Calculated properties

Q: What does DFT-r2SCAN give for the Ce-Pd-Sn compound CePdSn (space group Pnma)?
A: The magnetization M is 0.0 μ_B/atom.

Task: estimate the DFT-r2SCAN result for CoGeSe3 (space group P4_2/mcm).
Answer: maximum altermagnetic spin splitting 0.31 eV, average altermagnetic (AM) splitting of opposite-spin bands 0.066 eV and energy of the lowest non-altermagnetic order relative to the lowest altermagnetic order 0.6 meV per magnetic atom